Calculated properties

compound & symmetry & case & functional & remark & E_vac − E_CBM [eV] \\
\hline
(010)-oriented barytocalcite BaCaC2O6 surface & - & 10.4 Å thick film & r²SCAN & - & 1.55 \\
(001)-oriented trirutile-type Li2GeF6 surface & - & 8.8 Å thick film & PBEsol & - & 2.20 \\
(010)-oriented LiCaGaN2 surface & #14 & 3.4 Å thick film & r2SCAN+D4 & - & 2.48 \\
K2HOCl & P21/m & (100) surface, 12.1 Å film & HISS & - & 0.61 \\
PbS2 & - & (010) film, about 10 Å thick, with Sn for the outermost Pb & rMS-RPBEl & - & 3.66 \\
(11-20)-oriented RuTlTeO6 surface & #149 & 7.9 Å thick film & HISS & doubtful & 6.54 \\
(11-20)-oriented Ga3AlPAs3 surface & #156 & 5.9 Å thick film & AM05 & - & 4.33 \\
(11-20)-oriented HgGa4As4S surface & #160 & 6.0 Å thick film & HLE17 & - & 5.12 \\